GeSi3O8 in P3221; DFT-r2SCAN; √⟨u²⟩ per Cartesian component for Ge at 298 K 0.076 Å; √⟨u²⟩ per Cartesian component for Si at 298 K 0.076 Å; √⟨u²⟩ per Cartesian component for O at 298 K 0.105 Å
CaGeO4Zn in Cmcm, No. 63; DFT-r2SCAN; averaged Ca self-IFC 154 N/m; averaged Zn self-IFC 164 N/m; averaged Ge self-IFC 568 N/m; averaged O self-IFC 232 N/m